Fe6SiGe2 [P-62m, no. 189] | GGA-PBEsol | magnetization M 1.32 μ_B/atom
CsFe2Se3(110) surface [Cmcm, no. 63], 22.1 Å film | GGA-PBEsol | magnetization M 0.17 μ_B/atom
ScInGaCrO6 [R3, no. 146] | mBJ | magnetization M 0.30 μ_B/atom
Sc3MnNi2(110) surface [P4/mmm, no. 123], 6.6 Å film | HSE06 hybrid DFT | magnetization M 0.66 μ_B/atom
copper chromium disulfide (CuCrS2) [R3m, no. 160] | GGA-PBEsol | magnetization M 0.75 μ_B/atom
Mn2ZrWO8 [Cmmm, no. 65] | r2SCAN meta-GGA (remark: not the ground state) | magnetization M 0.67 μ_B/atom
MnNi5, (10-10) film, about 7 Å thick ({11-20} on the underlying hexagonal axes), with Co for the outermost Ni | GGA-PBEsol | magnetization M 1.47 μ_B/atom
CoRh2Pd12 [C2/m, no. 12] | HISS (remark: doubtful: the cells may be in different spin or electronic states, so their differences needn't come from the stated change) | magnetization M 0.67 μ_B/atom
VSn3SSe7 [Cm, no. 8], 2D slab, 1 layer | DFT-LDA | magnetization M 0.05 μ_B/atom
VSnS4 [P21/c], (001) surface, 6.2 Å film | HSE06 hybrid DFT | magnetization M 0.17 μ_B/atom
PrTiGe [P4/nmm] | r2SCAN meta-GGA (remark: doubtful: the cell isn't fully relaxed) | magnetization M 1.56 μ_B/atom
Mn2PtNi3 [P2/m] | r2SCAN meta-GGA | magnetization M 1.61 μ_B/atom